DFT results

Crystal  Space group  Method  ε(0)
rhodium orthovanadate (RhVO4)  P43  r2SCAN+U  29.7